Within r2SCAN on HSE06 geometries, W on Hf's site next to interstitial H in HfZrO4 in Pc (polar orthorhombic phase, Hf and Zr in alternate (001) planes, charge 0, spin 1/2, about C1 symmetry, nucleus: O with 1 W at 2.12 Å, 2 Zr at 2.16 to 2.30 Å and 1 Hf at 2.26 Å, 2.12 Å from the atom with the most spin) (remark: in a test radical the isotropic part was over 25% off the all-electron value) is found to have an isotropic ¹⁷O hyperfine constant A_iso of -2.65 MHz and an anisotropic ¹⁷O hyperfine coupling constant b (A∥ = a + 2b) of -4.17 MHz.

A pair made of a Ta dopant on a Zr site and interstitial H (Ta_Zr–H_i) in baddeleyite (zirconia) (charge -1, spin 1/2, about C1 symmetry, nucleus: O with 3 Zr at 2.14 to 2.23 Å and 1 Ta at 2.23 Å, 2.23 Å from the atom with the most spin) was studied in PBEsol on HSE06 geometries, where its isotropic ¹⁷O hyperfine constant A_iso equals 0.45 MHz, its anisotropic ¹⁷O hyperfine coupling constant b (A∥ = a + 2b) equals -2.97 MHz, its ¹⁷O quadrupole coupling constant equals -1.45 MHz and its Voronoi atomic spin population ρ equals 0.030 electrons.

Within DFT-HSE06, a pair made of a Hf dopant on a Ga site and a Zn dopant on a Ga site (HfGa–ZnGa) in beta-gallium oxide in C2/m, monoclinic (charge +1, spin 1/2, on the Ga site with 4 O at a mean 1.84 Å and the Ga site with 6 O at a mean 2.00 Å, about C1 symmetry, nucleus: O with 2 Ga at 1.90 to 2.02 Å and 1 Zn at 1.98 Å, with the most spin) is found to have an isotropic ¹⁷O hyperfine constant A_iso of -72.8 MHz, an anisotropic ¹⁷O hyperfine coupling constant b (A∥ = a + 2b) of -108 MHz, a ¹⁷O quadrupole coupling constant of -9.23 MHz, a quadrupole asymmetry parameter of 0.35, a Voronoi atomic spin population ρ of 0.691 electrons and a Ns↑ − Ns↓ in the atom's PAW sphere of 0.014 electrons.

A pair made of a La dopant on a Hf site and a P dopant on a Si site (LaHf–PSi) in tetragonal hafnium silicate in I4_1/amd, tetragonal (charge -1, spin 1/2, about C1 symmetry, nucleus: O with 1 P at 1.68 Å and 2 Hf at 2.11 to 2.18 Å, 1.68 Å from the atom with the most spin) was studied in DFT-HSE06 (remark: this charge is never the stable one), where its isotropic ¹⁷O hyperfine constant A_iso equals -129 MHz, its anisotropic ¹⁷O hyperfine coupling constant b (A∥ = a + 2b) equals -25.0 MHz, its ¹⁷O quadrupole coupling constant equals -4.33 MHz, its quadrupole asymmetry parameter equals 0.72, its Voronoi atomic spin population ρ equals 0.158 electrons and its Ns↑ − Ns↓ in the atom's PAW sphere equals 0.014 electrons.

Within PBEsol on HSE06 geometries, a pair made of a F dopant on an O site and a Mg dopant on a Ti site (FO–MgTi) in rutile (titanium dioxide) (charge 0, spin 1/2, about C1 symmetry, nucleus: O with 3 Ti at 1.93 to 2.06 Å, 2.69 Å from the atom with the most spin, mean of 2 alike) (remark: this charge is never the stable one) is found to have an isotropic ¹⁷O hyperfine constant A_iso of -5.54 MHz, an anisotropic ¹⁷O hyperfine coupling constant b (A∥ = a + 2b) of -7.98 MHz, a ¹⁷O quadrupole coupling constant of 1.03 MHz and a Voronoi atomic spin population ρ of 0.050 electrons.

Within DD-PBE0 on HSE06 geometries, a Mo dopant on an Al site (MoAl) in α-alumina in R-3c, rhombohedral (charge -1, spin 1, about C3 symmetry, nucleus: O with 4 Al at 1.85 to 1.98 Å, 3.8 Å from the atom with the most spin, mean of 3 alike) is found to have an isotropic ¹⁷O hyperfine constant A_iso of -0.89 MHz, an anisotropic ¹⁷O hyperfine coupling constant b (A∥ = a + 2b) of -0.22 MHz, a ¹⁷O quadrupole coupling constant of 2.38 MHz and a Voronoi atomic spin population ρ of 0.001 electrons.

Within r2SCAN on HSE06 geometries, an Os dopant on a Sn site (OsSn) in tetragonal rutile tin dioxide (charge +1, spin 3/2, about D2h symmetry, nucleus: O with 3 Sn at 2.05 to 2.08 Å, 3.79 Å from the atom with the most spin, mean of 4 alike) (remark: in a test radical the isotropic part was over 25% off the all-electron value) is found to have an isotropic ¹⁷O hyperfine constant A_iso of -3.62 MHz and an anisotropic ¹⁷O hyperfine coupling constant b (A∥ = a + 2b) of -0.57 MHz.

Within r2SCAN on HSE06 geometries, Hf on Y's site next to interstitial H in cubic Y2O3 in Ia-3 (charge +1, spin 1/2, on the Y site with 6 O at a mean 2.28 Å, about C1 symmetry, nucleus: O with 4 Y at 2.24 to 2.33 Å and 1 H at 2.52 Å, 2.52 Å from the atom with the most spin) (remark: this charge is never the stable one; in a test radical the isotropic part was over 25% off the all-electron value) is found to have an isotropic ¹⁷O hyperfine constant A_iso of -15.3 MHz and an anisotropic ¹⁷O hyperfine coupling constant b (A∥ = a + 2b) of -9.36 MHz.

A pair made of a Ge dopant on a Si site and interstitial Cu (Ge_Si–Cu_i) in low quartz (silica) (charge 0, spin 1/2, about C1 symmetry, nucleus: O with 1 Si at 1.60 Å and 1 Ge at 1.76 Å, 3.75 Å from the atom with the most spin) was studied in DD-PBE0 on HSE06 geometries (remark: this charge is never the stable one), where its isotropic ¹⁷O hyperfine constant A_iso equals -17.9 MHz, its anisotropic ¹⁷O hyperfine coupling constant b (A∥ = a + 2b) equals -3.65 MHz, its ¹⁷O quadrupole coupling constant equals -6.41 MHz and its Voronoi atomic spin population ρ equals 0.019 electrons.

A Hg dopant on a Mg site (HgMg) in magnesium oxide (charge -1, spin 1/2, about Oh symmetry, nucleus: O with 5 Mg at 1.93 to 2.12 Å and 1 Hg at 2.36 Å, 2.36 Å from the atom with the most spin, mean of 6 alike) was studied in PBEsol on HSE06 geometries, where its isotropic ¹⁷O hyperfine constant A_iso equals -96.4 MHz, its anisotropic ¹⁷O hyperfine coupling constant b (A∥ = a + 2b) equals -10.8 MHz, its ¹⁷O quadrupole coupling constant equals -0.15 MHz and its Voronoi atomic spin population ρ equals 0.077 electrons.

Mg on Hf's site next to W on Hf's site in monoclinic HfO2 in P21/c (charge -2, spin 1, about C1 symmetry, nucleus: O with 2 Hf at 2.04 to 2.09 Å and 1 W at 2.06 Å, 2.06 Å from the atom with the most spin) was studied in DFT-HSE06, where its isotropic ¹⁷O hyperfine constant A_iso equals 2.37 MHz, its anisotropic ¹⁷O hyperfine coupling constant b (A∥ = a + 2b) equals -2.81 MHz, its ¹⁷O quadrupole coupling constant equals -2.85 MHz, its quadrupole asymmetry parameter equals 0.40, its Voronoi atomic spin population ρ equals 0.082 electrons and its Ns↑ − Ns↓ in the atom's PAW sphere equals -0.001 electrons.

Sb on La's site in hexagonal La2O3 in P-3m1 (charge +1, spin 1/2, about C3v symmetry, nucleus: O with 1 Sb at 1.99 Å and 3 La at 2.44 to 2.45 Å, 1.99 Å from the atom with the most spin) was studied in DD-PBE0 on HSE06 geometries (remark: this charge is never the stable one), where its isotropic ¹⁷O hyperfine constant A_iso equals 4.85 MHz, its anisotropic ¹⁷O hyperfine coupling constant b (A∥ = a + 2b) equals 0.15 MHz, its ¹⁷O quadrupole coupling constant equals -4.14 MHz and its Voronoi atomic spin population ρ equals -0.007 electrons.

Within PBEsol on HSE06 geometries, a pair made of a Ga dopant on an In site and a Mg dopant on an In site (GaIn–MgIn) in bixbyite indium oxide (charge 0, spin 1/2, on the In site with 6 O at a mean 2.18 Å and the In site with 6 O at a mean 2.19 Å, about C1 symmetry, nucleus: O with 1 Mg at 2.09 Å and 3 In at 2.18 to 2.29 Å, 2.58 Å from the atom with the most spin) (remark: a lower, rearranged state exists) is found to have an isotropic ¹⁷O hyperfine constant A_iso of -17.2 MHz, an anisotropic ¹⁷O hyperfine coupling constant b (A∥ = a + 2b) of -33.5 MHz, a ¹⁷O quadrupole coupling constant of 2.34 MHz and a Voronoi atomic spin population ρ of 0.216 electrons.

N on O's site next to Na on Zn's site in wurtzite ZnO in P63mc (charge -1, spin 1/2, about C3v symmetry, nucleus: O with 4 Zn at 1.96 to 2.01 Å, 3.01 Å from the atom with the most spin, mean of 3 alike) was studied in DFT-HSE06, where its isotropic ¹⁷O hyperfine constant A_iso equals -12.5 MHz, its anisotropic ¹⁷O hyperfine coupling constant b (A∥ = a + 2b) equals -4.26 MHz, its ¹⁷O quadrupole coupling constant equals 0.48 MHz, its quadrupole asymmetry parameter equals 0.10, its Voronoi atomic spin population ρ equals 0.023 electrons and its Ns↑ − Ns↓ in the atom's PAW sphere equals 0.002 electrons.